DFT results

elementary step cyclo[CH(SiI2)CHCHCHCH]* → C5H5* + SiI2* on HfSi(210) (Si termination, cell axes b < c < a) / rev-vdW-DF2 / d(Si–C) at the transition state for the bond being cleaved: 2.87 Å / TS imaginary mode frequency with a frozen slab (absolute value): 64 cm^-1 / net Bader charge of the adsorbate at the transition state: -1.05 e / zero-point energy correction to the forward activation energy: -0.02 eV